Compound & Symmetry & Functional & Shear modulus μ [GPa] & E [GPa] \\
\hline
ThOs2P2 & Pnma, No. 62 & r2SCAN+rVV10 & 132 & 331 \\